{"formula": "amorphous SiO2 with a surface OH density of 4.1 nm⁻²", "case": "band of the rock of CH3 bonded to O (6 modes per cell) at the reacting site after the step O-H* + Si(nPr)(OMe)3 → O-Si(OMe)3* + C3H8, simulation cell of 1.5 nm²", "xc": "r2SCAN+rVV10", "remark": "such values missed their lab check in r2SCAN+rVV10; one small patch, and a learned potential made the glass; the product may have lower forms", "lowest harmonic frequency in the band [cm⁻¹]": 1174, "harmonic wavenumber of the highest mode in the band [cm⁻¹]": 1208}
{"formula": "clean Ru(0001) surface", "case": "band of the antisymmetric C-H stretch of CH3 bonded to C (4 modes per cell) at the reacting site before the step ZnEt* → Zn* + Et* (earlier: ZnEt2 dissociates at its bond to Et), simulation cell of 1.0 nm²", "xc": "r2SCAN+rVV10", "remark": "such values missed their lab check in r2SCAN+rVV10", "lowest harmonic frequency in the band [cm⁻¹]": 3040, "harmonic wavenumber of the highest mode in the band [cm⁻¹]": 3098}
{"formula": "amorphous InGaZnO4 with a surface OH density of 6.9 nm⁻²", "case": "band of the antisymmetric deformation of CH3 bonded to Si (4 modes per cell) at the reacting site after the step O-H* + O-SiMe2(NMe2)* → (O)2SiMe2* + HNMe2 (earlier: SiMe2(NMe2)2 binds at O-H and loses NMe2 as HNMe2), simulation cell of 1.2 nm²", "xc": "r2SCAN+rVV10", "remark": "such values missed their lab check in r2SCAN+rVV10; one small patch, and a learned potential made the glass; the product may have lower forms", "lowest harmonic frequency in the band [cm⁻¹]": 1435, "harmonic wavenumber of the highest mode in the band [cm⁻¹]": 1450}